RuCl2(CO)3 adsorbed on Ru(0001) precovered with 15.7 Zn per nm², 1.59 nm² cell
functional: optB88-vdW//rev-vdW-DF2
remark: the same calculation in rev-vdW-DF2 missed its lab check on clean surfaces; it may split as it lands; an adsorbed state may be short-lived; the clean surface's cell may differ in width
change in E_ads with respect to the pristine surface (positive = less strongly bound): 2.41 eV